formula & space group & case & theory & remark & Ar vibrational energy ħω (lowest of three modes, frozen host lattice) [meV] & intermediate ħω of the three localized Ar modes in a rigid host lattice [meV] & highest vibrational mode energy ħω of Ar (host atoms fixed) [meV] \\
\hline
AlCo & Pm$\bar{3}$m & point defect Ar$_{i}$, most stable position, Ar coordination: 2 Co + 4 Al & r²SCAN & run without spin, though r2SCAN would give the crystal moments & 40 & 41 & 54 \\
Ti$_{5}$Si$_{3}$ & P6$_{3}$/mcm & Ar hopping between interstitial positions, at the highest saddle for 3D diffusion, Ar coordinated by 5 Ti and 2 Si, host Ti/Si displaced off lattice sites & r²SCAN & - & 25 & 30 & 40 \\